Calculated properties

r2SCAN+rVV10 with HSE06 band edges gives boron on the sulfur site (B_S) in 2H-tungsten(IV) sulfide (remark: not converged with the cell's size) a transition level above valence band (0/-1) of 0.28 eV and a transition level below conduction band (0/-1) of 1.30 eV. r2SCAN on HSE06 geometries predicts that the aluminum–oxygen complex (Al_Ga–O_i) in indium gallium zinc oxide [P2/m] (Ga and Zn ordered in rows, charge +1, spin 1/2, about Cs symmetry, nucleus: O with 1 Zn at 2.00 Å and 3 In at 2.15 to 2.18 Å, 3.77 Å from the atom with the most spin, mean of 2 alike) (remark: in a test radical the isotropic part was over 25% off the all-electron value) has an isotropic ¹⁷O hyperfine coupling a of -7.03 MHz and an axial ¹⁷O hyperfine coupling b (A∥ = a + 2b) of -7.08 MHz.